Simulation summary

Compound  Space group  Method  Remark  Energy relative to the composition-weighted average of LiCl and LiI in their Fm-3m forms [meV/atom]
Li2ICl  P4/mmm  rSCAN  doubtful: it includes the strain energy of another functional's geometry  83.87